According to DFT (r2SCAN), GaB2As3 in P63mc (-0.5% biaxial strain in the (0001) plane) has an out-of-plane strain normal to (0001) of 0.113 %. According to r2SCAN+rVV10, AgPbOBr in No. 129 (under 4 GPa pressure) has a calculated electronic band gap of 1.0 eV. According to revTPSS, Co3CuAl4 in No. 123 (+2.4% axial strain in the [100] direction) has a N(E) within ~0.2 eV of EF of 0.430 states/eV per atom. At the DFT (r2SCAN) level, Pb2SnZnTe4 in No. 123 (under 8 GPa pressure) shows a N(E) within ~0.2 eV of EF of 0.179 states/eV per atom.